First-principles data

1. bare W(110) vs. a-SiO2 (4.1 OH/nm²), initial uptake of tricarbonyl(trimethylenemethane)ruthenium after the inhibitor 3-hexyne (100 Pa; a full layer wherever it stays), gas-phase precursor at a pressure of 10 Pa: transition-state theory on optB88-vdW//r²SCAN+rVV10 (no better than guessing on published processes) (remark: r2SCAN+rVV10 missed its lab check on sticking probabilities; first steps on ideal surfaces, not a film's selectivity; one patch of a glass that a learned potential made; the reference surface relaxed to a lower form; the slab has a lower form; this approach missed its lab check on selectivity; uptake on W(110) is rough) log10 of the ratio of the uptake rate on W(110) to that on SiO2 at 150 °C -27.1